Simulation summary

crystal & symmetry & functional & result \\
\hline
TlPu$_2$O$_6$ & #162 & DFT-HSE06 & calculated E$_g$^dir 1.86 eV \\
CoSnTeO$_6$ & #163 & DFT-HSE06 & calculated E$_g$^dir 3.20 eV; calculated E$_g$^SOC 3.09 eV \\
NaCuPuTeSe2 & P21/m & r2SCAN+rVV10 & magnetization M 0.71 μB/atom \\
SrCoZn$_{11}$ & #12 & DFT-r2SCAN & plasma frequency 3.74 eV; Fermi velocity v$_F$ (rms) 5.19 ×10⁵ m/s; figure of merit ρ$_{0λ}$ 20.4 ×10⁻¹⁶ Ω m²; ω$_p$,min 2.47 eV; maximum plasma frequency 4.41 eV; best-axis ρλ 14.7 ×10⁻¹⁶ Ω m² \\
Ca(N$_2$H$_4$)$_2$(BH$_4$)$_2$ & #12 & r2SCAN+rVV10 & calculated E$_g$^dir 6.25 eV \\
K$_2$MgAu$_4$S$_4$ & #72 & DFT-r2SCAN & formation enthalpy -0.84 eV/atom \\
C$_{12}$H$_{18}$O$_4$ & #9 & r2SCAN+rVV10 & average QTAIM charge of C 0.24 e; average QTAIM charge of H 0.10 e; average QTAIM charge of O -1.15 e \\
KAgFeCl$_5$ & #15 & r2SCAN+U+rVV10 & average QTAIM charge of K 0.88 e; average QTAIM charge of Ag 0.62 e; average QTAIM charge of Fe 1.59 e; average QTAIM charge of Cl -0.62 e \\
Ca2BiInO6 & R-3 & DFT-r2SCAN & 15 component of the elastic stiffness tensor in Voigt notation -1.6 GPa \\
NaIn2SbO6 & R3 & DFT-r2SCAN & calculated E$_g$^dir 2.32 eV; calculated E$_g$^SOC 2.18 eV \\
FeCuZn$_2$ & #166 & DFT-r2SCAN & magnetization M 0.00 μB/atom \\
MnVF4 & P21/c & r2SCAN+U & principal EFG component V$_{zz}$ at the Mn site 3.04 ×10²¹ V/m²; manganese electric field gradient (EFG) asymmetry parameter 0.09; size of the Mn NMR quadrupolar coupling C$_Q$ 24.2 MHz; highest ν$_{NQR}$(Mn) 7.25 MHz; principal EFG component V$_{zz}$ at the V site 1.18 ×10²¹ V/m²; vanadium electric field gradient (EFG) asymmetry parameter 0.46 \\
KNaPdF$_6$ & #149 & r2SCAN shifted to the HSE06 gap & real part of the refractive index at 589 nm with the electric field perpendicular to c 1.55; refractive index n in the crystallographic c direction at λ = 589 nm 1.53 \\
Ba$_4$Pt$_2$Au$_5$ & #10 & DFT-r2SCAN & density of electronic states at ε$_F$ 0.25 per eV per atom \\
Li$_3$MnFeO$_6$ & #5 & r2SCAN+U & hull distance 68 meV/atom; calculated density 3.82 g/cc \\
Ba$_6$IrP$_2$Br$_3$ & #12 & r2SCAN+rVV10 & distance between the nearest barium and iridium atoms 3.05 Å; distance between the nearest barium and phosphorus atoms 3.16 Å; distance between the nearest barium and bromine atoms 3.45 Å \\
Y$_2$Ir$_4$ZnSn$_3$ & #115 & DFT-r2SCAN & volume per atom 20.2 Å3/atom \\
FeTaSe$_4$ & #10 & r2SCAN+rVV10 & volume per atom 22.3 Å3/atom \\
C$_{14}$H$_{32}$CaN$_{10}$O$_{16}$ & #2 & r2SCAN+SOC & hole-band spin splitting 0.00 meV; linear spin-splitting coefficient for holes 0.00 eV Å; CB spin splitting 0.00 meV; SOC-induced spin-splitting parameter α (conduction band) 0.00 eV Å \\
PbCo$_2$F$_8$ & #121 & r2SCAN+U & m$_h$ (∥ ab) 1.7 mₑ; m$_h$* along c 4.2 mₑ \\
Ca$_4$Ni & #72 & DFT-r2SCAN & volume per atom 33.7 Å3/atom \\
In$_2$Sn$_7$ & #162 & DFT-r2SCAN & 5s-projected local density of states at the Fermi level per eV per indium atom 0.15; 5p-projected local density of states at the Fermi level per eV per indium atom 0.27; 5s-projected local density of states at the Fermi level per eV per tin atom 0.083; 5p-projected local density of states at the Fermi level per eV per tin atom 0.39 \\
C8H8N18O8 & P-1 & r2SCAN+rVV10 & number of electrons in occupied 2p states per C atom 1.9; normalized first moment of the occupied C 2p projected density of states about the VBM -6.00 eV; number of electrons in occupied 1s states per H atom 0.5; normalized first moment of the occupied H 1s projected density of states about the VBM -8.32 eV; number of electrons in occupied 2p states per O atom 4.3; normalized first moment of the occupied O 2p projected density of states about the VBM -3.95 eV \\
pyrochlore ruthenate Eu$_2$Ru$_2$O$_7$ & - & DFT-r2SCAN & average atomic basin volume of europium from Bader analysis 14.9 Å3; average atomic basin volume of ruthenium from Bader analysis 10.8 Å3; average atomic basin volume of oxygen from Bader analysis 12.1 Å3 \\